Simulation summary

[r2SCAN] TaCo2B2 (P31): volume per atom = 9.6 Å³ per atom
[HSE06] monoclinic Sr2CdWO6 (strontium cadmium tungsten oxide) (P21/c): calculated VBM–CBM gap = 4.70 eV
[HSE06] hexagonal KPbLaF6 (potassium lead lanthanum fluoride) (P-6): calculated smallest direct gap = 6.52 eV
[HSE06] monoclinic Li5CdO3 (lithium cadmium oxide) (P2/m): volume per atom = 10.6 Å³ per atom
[r2SCAN] type-I clathrate Ba4Si23: formation energy per atom = -0.13 eV per atom
[HSE06] tetragonal Tl2IBr (P4/mmm): calculated VBM–CBM gap = 2.33 eV
[r2SCAN] BaPdN (P42/mmc): net spin moment = 0.00 μB per atom
[r2SCAN] tetragonal Li2BeSiO4 (lithium beryllium silicate) (I-4): electronic part of the relative permittivity (εel) = 2.68, lowest optical phonon frequency = 321 cm-1, ω_max(Γ) with LO–TO splitting = 1053 cm-1, dielectric factor 1/ε∞ − 1/ε0 in the Fröhlich coupling = 0.211
[r2SCAN] BaMgCdAs2 (P3m1): volume per atom = 27.3 Å³ per atom
[r2SCAN] tetragonal NbO(AsO4) (P4/n): calculated VBM–CBM gap = 3.64 eV
[r2SCAN] tetragonal CaZnGeH (P4/nmm): lowest principal value of ρe-ph at room temperature from the r2SCAN functional = 18.12 μΩ cm
[DD-r2SCANH with spin-orbit coupling] LaAs2 (Cc): calculated VBM–CBM gap = 1.10 eV
[r2SCAN] 1T-niobium disulfide: formation energy per atom = -1.17 eV per atom [observed: NbS2 (phase not stated): formation enthalpy = -356 kJ/mol (298.15 K)]
[r2SCAN] orthorhombic Mg6SnSi2 (magnesium tin silicide) (Immm), without spin polarization: formation energy per atom = -0.21 eV per atom
[PBEsol, at 300 K with vibrations] tetragonal Mg2Rh intermetallic (I4/mmm): vibrationally corrected PBEsol equilibrium volume at room temperature = 17.01 Å³ per atom
[r2SCAN+rVV10] orthorhombic HfSnS3 (hafnium tin sulfide) (Pnma): highest hole effective mass in any crystal direction = 1.21 m₀, separation ΔE between the top valence band and the next lower band at the hole band edge = 0.42 eV, minimum CB to CB+1 separation ΔE_min around the CBM = 0.00 eV, minimum splitting between the top two valence bands near the VBM = 0.15 eV, energy separation between the CBM and the opposite-spin conduction band edge = 0.00 eV, magnitude of the exchange splitting of the valence band edge = 0.00 eV